DFT results

Crystal; Symmetry; Theory; Result
Sr3Ni4Ge4; I-43m; r2SCAN; "single-crystal elastic constant C11 155 GPa; single-crystal elastic constant C12 47.5 GPa; single-crystal elastic constant C44 47.7 GPa"
TaPd9Ga2; P4/mmm; r2SCAN; "single-crystal elastic constant C11 247 GPa; single-crystal elastic constant C12 163 GPa; single-crystal elastic constant C13 154 GPa; single-crystal elastic constant C33 233 GPa; single-crystal elastic constant C44 90.9 GPa; single-crystal elastic constant C66 97.2 GPa"
Ba4HfN4; P-1; r2SCAN; "single-crystal elastic constant C11 94.0 GPa; single-crystal elastic constant C12 42.1 GPa; single-crystal elastic constant C13 44.3 GPa; single-crystal elastic constant C22 82.9 GPa; single-crystal elastic constant C23 48.2 GPa; single-crystal elastic constant C33 95.2 GPa"
RbNaNiAs2; Cmcm; r2SCAN; "single-crystal elastic constant C44 25.7 GPa; single-crystal elastic constant C55 21.0 GPa; single-crystal elastic constant C66 13.1 GPa"
Sc6SnP2S3; C2/m; r2SCAN; "single-crystal elastic constant C11 187 GPa; single-crystal elastic constant C12 40.9 GPa; single-crystal elastic constant C13 37.4 GPa; single-crystal elastic constant C22 156 GPa; single-crystal elastic constant C23 75.9 GPa; single-crystal elastic constant C33 162 GPa"
tetragonal spinel LiZnNbO4; P4322; r2SCAN; "single-crystal elastic constant C11 213 GPa; single-crystal elastic constant C12 66.0 GPa; single-crystal elastic constant C13 101 GPa; single-crystal elastic constant C33 164 GPa; single-crystal elastic constant C44 73.9 GPa; single-crystal elastic constant C66 29.7 GPa"
BaCo2Ga9; P6/mmm; r2SCAN; "single-crystal elastic constant C11 163 GPa; single-crystal elastic constant C12 60.3 GPa; single-crystal elastic constant C13 43.1 GPa; single-crystal elastic constant C33 154 GPa; single-crystal elastic constant C44 62.6 GPa"
TaAl; Cmmm; r2SCAN; "single-crystal elastic constant C44 95.0 GPa; single-crystal elastic constant C55 142 GPa; single-crystal elastic constant C66 164 GPa"
β-AgIO3; -; r²SCAN+rVV10; "single-crystal elastic constant C44 14.3 GPa; single-crystal elastic constant C55 26.5 GPa; single-crystal elastic constant C66 11.2 GPa"
InAlCr2O6; R3; r²SCAN+U; "single-crystal elastic constant C11 383 GPa; single-crystal elastic constant C12 167 GPa; single-crystal elastic constant C13 146 GPa; single-crystal elastic constant C33 331 GPa; single-crystal elastic constant C44 119 GPa; single-crystal elastic constant C14 -1.2 GPa"
Rb3NaPbO4; P2_1/c; r2SCAN; single-crystal elastic constant C46 -2.4 GPa
LaRuIn5; P4/mmm; r2SCAN; "single-crystal elastic constant C11 135 GPa; single-crystal elastic constant C12 38.0 GPa; single-crystal elastic constant C13 48.7 GPa; single-crystal elastic constant C33 123 GPa; single-crystal elastic constant C44 45.7 GPa; single-crystal elastic constant C66 40.6 GPa"
Y4InGe3; Pmm2; r2SCAN; "single-crystal elastic constant C44 49.3 GPa; single-crystal elastic constant C55 35.8 GPa; single-crystal elastic constant C66 84.6 GPa"
NaCN2H; Pbcm; r2SCAN; "single-crystal elastic constant C11 44.9 GPa; single-crystal elastic constant C12 23.3 GPa; single-crystal elastic constant C13 11.3 GPa; single-crystal elastic constant C22 91.7 GPa; single-crystal elastic constant C23 21.9 GPa; single-crystal elastic constant C33 49.0 GPa"
SrGa; P-1; r2SCAN; "single-crystal elastic constant C11 58.1 GPa; single-crystal elastic constant C12 18.7 GPa; single-crystal elastic constant C13 14.9 GPa; single-crystal elastic constant C22 56.1 GPa; single-crystal elastic constant C23 25.0 GPa; single-crystal elastic constant C33 68.5 GPa"
Cd3Te2S; P3m1; r²SCAN+rVV10; "single-crystal elastic constant C11 69.8 GPa; single-crystal elastic constant C12 36.4 GPa; single-crystal elastic constant C13 33.5 GPa; single-crystal elastic constant C33 76.9 GPa; single-crystal elastic constant C44 11.7 GPa; single-crystal elastic constant C14 -5.9 GPa"
FeGeP6; C2/m; r2SCAN; "single-crystal elastic constant C44 68.0 GPa; single-crystal elastic constant C55 103 GPa; single-crystal elastic constant C66 90.9 GPa; single-crystal elastic constant C15 10.0 GPa; single-crystal elastic constant C25 1.1 GPa; single-crystal elastic constant C35 -12.3 GPa"
HfTi3Bi; C2/m; r2SCAN; single-crystal elastic constant C46 0.4 GPa
Ca3MgFe2(CO3)6; P-1; r²SCAN+U; "single-crystal elastic constant C11 191 GPa; single-crystal elastic constant C12 87.9 GPa; single-crystal elastic constant C13 65.5 GPa; single-crystal elastic constant C22 192 GPa; single-crystal elastic constant C23 69.5 GPa; single-crystal elastic constant C33 113 GPa"
Ti4NbCo3; Pmmm; r2SCAN; "single-crystal elastic constant C44 63.8 GPa; single-crystal elastic constant C55 72.1 GPa; single-crystal elastic constant C66 66.8 GPa"
YPtSb; F-43m; r2SCAN; "single-crystal elastic constant C11 177 GPa; single-crystal elastic constant C12 72.7 GPa; single-crystal elastic constant C44 53.1 GPa"
Cu2MnAlSe4; I-4; r2SCAN; "single-crystal elastic constant C11 77.5 GPa; single-crystal elastic constant C12 59.4 GPa; single-crystal elastic constant C13 57.5 GPa; single-crystal elastic constant C33 86.7 GPa; single-crystal elastic constant C44 26.4 GPa; single-crystal elastic constant C66 28.3 GPa"
Ag6AuGa; P4/mmm; r2SCAN; "single-crystal elastic constant C11 148 GPa; single-crystal elastic constant C12 73.5 GPa; single-crystal elastic constant C13 98.9 GPa; single-crystal elastic constant C33 124 GPa; single-crystal elastic constant C44 41.6 GPa; single-crystal elastic constant C66 15.8 GPa"
Sc6SiSe3S2; C2/m; r2SCAN; single-crystal elastic constant C46 20.1 GPa